DFT results

| Crystal | Case | Method | Remark | Lower limit of the common logarithm of the Cu(111)-to-Ta2O5 uptake-rate ratio at 150 °C | Upper limit of log10 of the uptake rate on Cu(111) over that on Ta2O5 at 150 °C |
|---|---|---|---|---|---|
| bare Cu(111) vs. a-Ta2O5 (4.7 OH/nm²) | initial uptake of HfCl4 after the inhibitor acetylacetone (enol) (100 Pa; a full layer wherever it stays), p_precursor = 10 Pa | transition-state theory on optB88-vdW//r2SCAN+rVV10 (no better than guessing on published processes) | r2SCAN+rVV10 missed its lab check on sticking probabilities; first steps on ideal surfaces, not a film's selectivity; one patch of a glass that a learned potential made; the limits are for a further step that takes 1 s or no time; the slab has a lower form; this approach missed its lab check on selectivity; uptake on Cu(111) may be too high | -8.1 | 0.0 |